Computed values

Q: What does HSE give for a Ta2W3Mo2(0001) slab in No. 166 (12.9 Å film)?
A: The WF is 4.04 eV.

Q: What does GGA-PBEsol give for a Pd8ZnIn2(110) slab in No. 12 (7.8 Å film)?
A: The WF is 4.59 eV.

Q: What does HISS give for the (001) surface of AuSn2 in C2/c (6.4 Å film)?
A: The WF is 4.50 eV.

Q: What does BEEF-vdW give for a two-dimensional structure of NbMo2SSe5 in No. 8 (2 layers) (remark: doubtful)?
A: The WF is 5.77 eV.

Q: What does r²SCAN give for a ScTeSe(010) slab in No. 63 (14.5 Å film)?
A: The WF is 6.38 eV.

Task: estimate the HSE result for an Y5RuCu4(110) slab in No. 123 (9.6 Å film).
Answer: WF 3.34 eV

Q: What does HSE03 give for a Co2PtNi2(110) slab in No. 139 (7.3 Å film) (remark: doubtful: the run may have ended in a false, metastable or unconverged electronic or spin state)?
A: The WF is 4.53 eV.

Q: What does r²SCAN give for a Zr4AuGa(101) slab in No. 124 (6.3 Å film)?
A: The WF is 3.64 eV.